Simulation summary

* wurtzite ZnS (space group P63mc), neutral F interstitial, 36-atom cell: PBE maximum host-atom displacement 0.200 Å